Computed values

PBEsol gives tetragonal (P42/nmc) HfO₂:Er with Er at a cation-site fraction of 6.25% and compensating V_O at an O-site fraction of 1.56% (Hf₃₀Er₂O₆₃ SQS supercell, one configuration, matched to the polar phase's (111) plane at +2% biaxial strain, own lowest-energy orientation) (remark: the same calculation in r2SCAN+rVV10 missed its lab check; the tetragonal cell is distorted, and is tetragonal only on average) a ΔE relative to the polar Pca2_1 film of 10.0 meV per formula unit. r2SCAN predicts that Lu-substituted Pbca Hf₀.₅Zr₀.₅O₂ (antipolar orthorhombic), Lu/(all cations) = 6.25%, compensating O vacancy site fraction = 1.56% (Hf₁₅Zr₁₅Lu₂O₆₃ SQS supercell, one configuration, matched to the polar phase's (111) plane at 0% biaxial strain, own lowest-energy orientation) (remark: not checked against measurements) has a ΔE relative to the polar Pca2_1 film of -10.1 meV per formula unit. PBEsol gives tetragonal (P42/nmc) HfO₂:Mg with Mg at a cation-site fraction of 6.25% and compensating V_O at an O-site fraction of 3.12% (Hf₃₀Mg₂O₆₂ SQS supercell, one configuration, matched to the polar phase's (001) plane at -2% biaxial strain, own lowest-energy orientation) (remark: the same calculation in r2SCAN+rVV10 missed its lab check; the tetragonal cell is distorted, and is tetragonal only on average) a ΔE relative to the polar Pca2_1 film of 1.7 meV per formula unit. HSE06 on r2SCAN+rVV10 geometries predicts that gallium-doped Hf₀.₅Zr₀.₅O₂, monoclinic P21/c polymorph, 12.5% cation-site substitution, 3.12% of O sites vacant as compensation (Hf₁₄Zr₁₄Ga₄O₆₂ SQS supercell, one configuration, matched to the polar phase's (001) plane at -2% biaxial strain, own lowest-energy orientation) (remark: not checked against measurements) has a ΔE relative to the polar Pca2_1 film of -57.3 meV per formula unit. PBEsol predicts that polar orthorhombic (Pca21) ZrO2 with Be on 3.12% of the cation sites and compensating vacancies on 1.56% of the O sites (clamped to the polar phase's (001) plane at 0% biaxial strain, in its own lowest orientation, one quasi-random Zr31BeO63 cell) (remark: not checked against measurements) has a ΔE relative to the polar Pca2_1 film of 0.1 meV per formula unit.